We ran r²SCAN+rVV10 on Ti2 cluster adsorbed on clean InP(110) (lowest form found, including any reaction with the surface) (remark: an atom lies within the surface; it reacts with the surface, and a lower structure may well be missing) and found that its d_min(Ti-Ti) in the cluster is 2.73 angstrom, its distance to the nearest surface P atom is 2.31 angstrom, its overall charge state of the cluster from Bader charge analysis is 2.66 e, its net Hirshfeld spin moment of the cluster is 0.0 Bohr magnetons and its metal–support adhesion energy of the whole cluster, with the free cluster held in its adsorbed shape (positive if bound) is 7.49 eV.
We ran LAK on Ni2NbSn (space group Fm-3m) (r2SCAN structure) (remark: the lattice has imaginary phonons at 295 K in one or more functionals) and found that its Sharvin conductance per unit area through the (001) plane is 0.599 ×10¹⁵ S/m², its Sharvin conductance per unit area through the (110) plane is 0.604 ×10¹⁵ S/m² and its Sharvin conductance per unit area through the (111) plane is 0.634 ×10¹⁵ S/m².
When a hydrogen interstitial neighboring the indium vacancy in InGaZnO4 (space group P2/m, #10) (Ga and Zn ordered in rows, charge -1, spin 1/2, on the In site with 6 O at a mean 2.19 Å, about Cs symmetry, nucleus: In with 6 O at 2.12 to 2.27 Å, 3.99 Å from the atom with the most spin, mean of 2 alike) is calculated with DD-PBE0 on HSE06 geometries, the ¹¹⁵In nuclear quadrupole coupling constant is -129 MHz and the Voronoi spin population of the atom is 0.000 electrons.
When the reaction SiFCl(g) + e⁻ → SiF⁺(g) + Cl(g) + 2e⁻ is calculated with ωB97M-V//ωB97X-D3(BJ) (remark: not checked against measurements), the reaction threshold energy from thermochemistry at 0 K is 11.90 eV.
We ran transition-state theory on HSE06-D3(BJ)//r²SCAN+rVV10 with a CCSD(T) cluster correction on the etch step (*O)3Si(CF3) + H2O(g) → (*O)2Si(CF3)(OH) + *OH (H2O breaking the Si-O back bond) on α-cristobalite SiO2(101) with 4.9 single silanols per nm² (1.63 nm² cell) (remark: r2SCAN+rVV10 missed its lab check on barriers; a higher saddle may lie on the way) and found that its log10 of the forward rate per vacant site (s⁻¹) from the gas at a reactant partial pressure of 1 Torr and 25 °C is -16.9, its log10 of the forward rate per vacant site (s⁻¹) from the gas at a reactant partial pressure of 1 Torr and 250 °C is -8.9, its log10 of the forward rate per vacant site (s⁻¹) from the gas at a reactant partial pressure of 1 Torr and 600 °C is -4.5, its log10 of the rate constant in s⁻¹ for reaction from the adsorbed state at 25 °C is -13.8, its log10 of the rate constant in s⁻¹ for reaction from the adsorbed state at 250 °C is -2.6 and its log10 of the rate constant in s⁻¹ for reaction from the adsorbed state at 600 °C is 3.3.
When the reaction H* + H* → H2(g) (recombinative desorption) at the two atoms of one dimer (Si-H and Si-H) on H-terminated Si(001)-(2×1) with a nearby top-layer Ga atom (one atom, nearest equivalent site not bonded to the reaction site) (no H on Ga, 2.36 nm² cell) is calculated with transition-state theory on rev-vdW-DF2//r²SCAN+rVV10 (remark: r2SCAN+rVV10 missed its lab check on barriers), the log₁₀ of the first-order rate constant for barrier crossing at 400 °C, in s⁻¹ is -4.8, the log₁₀ of the first-order rate constant for barrier crossing at 600 °C, in s⁻¹ is -0.6, the log₁₀ of the first-order rate constant for barrier crossing at 800 °C, in s⁻¹ is 2.0 and the log₁₀ of the first-order rate constant for barrier crossing at 1000 °C, in s⁻¹ is 3.8.
We ran ωB97M(2)//PBE0-D3(BJ) on the gas-phase reaction GeMe3I → GeMe3 + I and found that its bond dissociation enthalpy at 298 K is 311.8 kJ mol⁻¹.
We ran HSE06 hybrid DFT on a carbon-for-titanium substitution in cubic perovskite SrTiO3 (with the pure elements as reservoirs) (remark: a hybrid suits this metal reservoir poorly; not checked against measurements) and found that its defect formation enthalpy with the Fermi energy at midgap is 7.18 eV, its most stable charge state with the Fermi level at midgap is 0.00 e, its defect formation energy ΔH_D,q (q = +4, E_F = E_V) is 3.04 eV and its defect formation energy ΔH_D,q (q = 0, E_F = E_V) is 7.18 eV.
When the reaction Ru(MeCp)2(g) + 31 O3(g) → Ru(s) + 12 CO2(g) + 31 O2(g) + 7 H2O(g) is calculated with optB88-vdW//rev-vdW-DF2 (remark: this method missed its lab check, putting depositions too far uphill), the ΔE_el for the reaction is -106.63 eV, the reaction Gibbs energy at 200 °C with all gaseous species at partial pressures of 1 bar is -118.53 eV, the reaction Gibbs energy at 300 °C with all gaseous species at partial pressures of 1 bar is -121.14 eV and the reaction Gibbs energy at 400 °C with all gaseous species at partial pressures of 1 bar is -123.67 eV.
When a molybdenum-for-hafnium substitution in baddeleyite-type HfO2 (charge -3, spin 1/2, about C1 symmetry, nucleus: Hf with 7 O at 1.99 to 2.41 Å and 1 Mo at 2.74 Å, 2.74 Å from the atom with the most spin) is calculated with r²SCAN on HSE06 geometries (remark: this charge is never the stable one), the Voronoi spin population of the atom is -0.074 electrons.
When phosphorus interstitial migration in 4H-SiC (path: the lowest for long-range travel within one plane, charge -1) is calculated with DD-r²SCAN (remark: a rival form or path lies close; not checked against measurements), the pressure derivative of the migration barrier, dE_m/dP is -3.8 Å^3, the biaxial strain sensitivity of the activation energy for migration, (001) plane, tension positive is 174 meV/%, the lowest (signed) strain coefficient of the migration energy among orientations, under uniaxial tension along [100] is -21 meV/% and the upper limit over orientations of the slope of hopping barrier versus tensile strain, uniaxial loading along [100] is 161 meV/%.
When PtAl (space group P2_13, #198) (0.2 at.% excess Al) is calculated with r²SCAN + dilute-defect thermodynamics (remark: this method missed its lab check on diffusion in compounds; a lower path may exist), the Q_2V,eff at 300 °C (E_f,2V + E_m,2V) is 4.11 eV.
We ran rev-vdW-DF2 on NH3* + F* → NH2* + HF* on Mo(321) (7.2 F/nm² precoverage) (1.11 nm² cell) (remark: not checked against measurements; an adsorbed state may be short-lived) and found that its reaction energy with each species adsorbed separately is 0.98 eV.
We ran PBEsol ΔSCF on r²SCAN geometries on the mean line of the regular Hf atoms 3 to 5.5 Å from the metal in the amorphous HfO2 in a stack of Ru/a-HfO2/Ru junction with (0001)-oriented electrodes (remark: one small model of the interface; the stack has a lower, rebuilt form; the oxide's binding energies are probably too high) and found that its Fermi-referenced Hf 4f binding energy of the solid minus the vacuum-referenced value for HfF4 gas is -8.83 eV.
When the initial uptake of (cyclopentadienyl)tris(dimethylamido)hafnium after the inhibitor 1,2,4-triazole (100 Pa; a layer with a one-molecule gap in each cell wherever it stays) on bare Cu(111) vs. a-SiO2 (4.1 OH/nm²) (precursor at 10 Pa) is calculated with transition-state theory on r²SCAN+rVV10 (no better than guessing on published processes) (remark: this method missed its lab check on sticking probabilities; first steps on ideal surfaces, not a film's selectivity; one patch of a glass that a learned potential made; the slab has a lower form; this approach missed its lab check on selectivity; uptake on Cu(111) may be too high), the log10 of the uptake rate ratio of Cu(111) to SiO2 at 150 °C is 0.0, the log10 of the uptake rate ratio of Cu(111) to SiO2 at 250 °C is 0.0 and the log10 of the uptake rate ratio of Cu(111) to SiO2 at 350 °C is -0.2.
We ran ωB97M-V/SMD//B3LYP-D4 with no outer waters on the aqueous conversion of [Sn(C2H8NO)(OH)(H2O)3]²⁺ (roughly square pyramidal, singlet, ligand bound by 1 alcohol OH, protonated at amine N and coordinated alcohol O) to [Sn(C2H8NO)(OH)(H2O)2]²⁺ (seesaw, singlet, ligand bound by 1 alcohol OH, protonated at amine N and coordinated alcohol O) (balanced by liquid water; ligand, in any protonation state: ethanolamine) (remark: not checked against measurements) and found that its standard Gibbs free energy change at 25 °C is -0.7 kJ mol⁻¹.
When an In atom (bonded to 5 O; 3.93 Å from the defect) at an O vacancy holding one H (charge +1; as H on metal; the missing O was bonded to 1 Ga and 2 Zn; nearest metals Ga at 1.8 Å, Zn at 1.9 Å, Zn at 2.3 Å, Zn at 2.6 Å and Ga at 3.3 Å) in amorphous In-Ga-Zn-O (In:Ga:Zn = 1:3:6) is calculated with LAK on r²SCAN geometries (remark: such values missed their lab check, which had only other elements; a learned potential made the glass), the ¹¹⁵In NMR quadrupolar coupling parameter C_Q is 160 MHz.
We ran LC-ωPBE on a Si DB with three O nearest neighbours near the Si(001)/SiO2 interface (model #2) (2.6 Å into the amorphous SiO2 from interface 1, total charge 0, reaction: Si• + H2O → Si-OH + H) (remark: one path at one site in one model; not checked against measurements) and found that its forward reaction barrier is 1.01 eV, its reverse barrier is 1.47 eV and its ΔE = E_final − E_initial is -0.45 eV.
We ran HSE06 hybrid DFT on an iron interstitial neighboring gallium on a lattice site in Si (charge +1, spin 2, about Cs symmetry, nucleus: Fe with 1 Ga at 2.43 Å and 9 Si at 2.46 to 2.89 Å, part of the defect and with the most spin) (remark: transition-metal guests' couplings missed their lab check; the orbital term is left out, and may be large) and found that its A_iso(⁵⁷Fe) is -12.7 MHz and its b(⁵⁷Fe) in A∥ = a + 2b is -3.33 MHz.
We ran r²SCAN + spin-orbit coupling + Boltzmann transport with a constant mean free path on Zr3Ga5 (space group Cmcm, #63) (r2SCAN structure, axes b < a < c) (remark: not checked against measurements) and found that its three-axis-averaged transverse orbital Δρ/ρ(0) at Bℓ = 100 T nm (ℓ the mean free path) is 3.3 %, its three-axis-averaged transverse orbital Δρ/ρ(0) at Bℓ = 1000 T nm (ℓ the mean free path) is 66 %, its orbital contribution to the longitudinal magnetoresistance at Bλ = 100 T nm, averaged over x, y and z is 1.2 % and its orbital contribution to the longitudinal magnetoresistance at Bλ = 1000 T nm, averaged over x, y and z is 20 %.
We ran CCSD(T)//ωB97X-D3(BJ) on the gas-phase dissociative electron attachment e⁻ + SeCl(OEt) → Se(OEt)⁻ + Cl (remark: not checked against measurements) and found that its reaction threshold energy from thermochemistry at 0 K is 0.76 eV.
When the gas-phase reaction SiH2I2 → SiHI2 + H is calculated with PBE0-D3(BJ), the bond dissociation enthalpy at 298 K is 342.2 kJ mol⁻¹ and the ΔS_rxn at 298 K and 1 bar is 124 J/(mol K).
We ran binary-encounter-Bethe (BEB) theory on Hartree-Fock orbitals with an ωB97M-V threshold on gaseous InMe2Et (name: ethyldimethylindium) (remark: not checked against measurements) and found that its peak electron-impact TICS is 16.0 Å² and its electron impact energy at maximum σ_ion is 74 eV.
We ran r²SCAN-D4//ωB97X-D3(BJ) on gaseous Ru(OAc)2 (name: bis(acetato)ruthenium) (remark: the singlet is spin-contaminated, so the true gap is probably about twice this) and found that its ΔE(triplet → singlet) excluding zero-point energy is 0.35 eV.
We ran HSE06 ΔSCF on r²SCAN+rVV10 geometries on a surface Mg atom (bonded to 4 O, and to 2 F of the adsorbate; 0.2 Å above the adsorbate-free surface's top heavy atom) beside reacted CF2 (split into CO (with O from the slab, on Mg) and 2 × F (on Mg)) on clean MgO(100) (coverage 0.71 per nm²) (remark: its lab check passed, but had no case like this; its calibration, in a metal, may not carry over; other products may be lower) and found that its Mg 2p3/2 core ionization energy (relative to the vacuum level of the surface with no adsorbate, calibrated using one experimental peak) is 53.66 eV.
We ran HSE06 ΔSCF on r²SCAN+rVV10 geometries on a C atom (in CH3; bonded to 3 H, and to Si of the surface; one of 3 alike) of reacted GaMe3 (split into Ga (on N) and 3 × CH3 (on Si)) on adsorbate-free β-Si3N4(0001) (coverage 0.67 per nm²) (remark: its lab check passed, but had no case like this; the surface is metastable, as it has a lower form; other products may be lower) and found that its C 1s core ionization energy (relative to the vacuum level of the surface with no adsorbate, calibrated using one experimental peak) is 289.44 eV.
When the neutral molybdenum vacancy in Mo2N (space group I4_1/amd, #141) is calculated with r2SCAN meta-GGA (remark: not checked against measurements; the host's order may not be its lowest; the perfect host can distort, which makes this less sure), the formation energy with μ_Mo = E_bulk(Mo) is 0.36 eV.
When a silicon interstitial in GaP (charge +2, no free-carrier scattering) is calculated with r²SCAN + T-matrix and Boltzmann transport (remark: this method missed its lab check on dopants that give free carriers; the defect's scattering is probably a little low), the lattice heat conductivity for 1 × 10¹⁷ defects per cubic centimetre at 300 K is 104 W/m·K, the 300 K lattice thermal conductivity at a defect density of 1E18 cm-3 is 102 W/m·K, the lattice thermal conductivity at 300 K for a defect concentration of 1 × 10¹⁹ cm⁻³ is 90.6 W/m·K, the phonon thermal conductivity at 300 K and a defect density of 1 × 10²⁰ cm⁻³ is 54.8 W/m·K and the κ_L at 300 K with 1 × 10²¹ defects/cm³ is 25.1 W/m·K.
When the gas-phase dissociative ionization e⁻ + GeCl4(py) → GeCl4⁺ + pyridine + 2 e⁻ (py: pyridine) is calculated with r²SCAN-D4//ωB97X-D3(BJ) (remark: not checked against measurements), the reaction threshold energy from thermochemistry at 0 K is 11.26 eV.
We ran r²SCAN+rVV10 on the reaction I(g) → I(surface) on initially bare Cu(100), after adsorbing 11.8 I per nm² (1.01 nm² cell) (remark: this method missed its lab check; a rebuilt layer, which a real surface needn't reach) and found that its mean energy change of the reaction on going from zero to this coverage is -2.32 eV.
We ran HSE06 on r²SCAN geometries on an O atom (bonded to 3 In at 2.03 to 2.13 Å) (the 3rd highest in coupling of 3 such) in am-In2O3 (defect-free, quenched sample 4) (remark: such values missed their lab check; a learned potential made the glass) and found that its ¹⁷O quadrupole coupling C_Q (eQV_zz/h) is 3.92 MHz.
We ran B2GP-PLYP-D3(BJ)//ωB97X-D3(BJ) on gaseous Ta(O)H (name: hydridooxotantalum) (remark: not checked against measurements; a ground state's spin is unsure) and found that its vertical ionization energy is 7.69 eV and its adiabatic ionization energy (AIE) is 7.61 eV.